compound	space group	functional	modulus of rigidity (G) [GPa]	Young's modulus E [GPa]
Be4Ga5Al3O16	P-1	r2SCAN	128	324
Mg3MnO4	#65	r2SCAN+U	112	274
MoO6W	#14	r2SCAN+rVV10	49	121
AlBeGaGeN4	#7	r2SCAN	135	331
Mg2N11NaNb6Ti2	#166	r2SCAN	152	376
ClHLa3O2Sb	#129	r2SCAN+rVV10	30	79
CrFeLiO4	#62	r2SCAN+U	58	149
AlCu4Ho	#65	r2SCAN	57	147
Ca12Al14O33 (C12A7)	#82	r2SCAN	54	138
Ag9Cu3O16V4	#1	r2SCAN	16	46
Na2NiO4Zn	#13	r2SCAN	73	185
Ba5Ta8Te9	#65	r2SCAN	20	52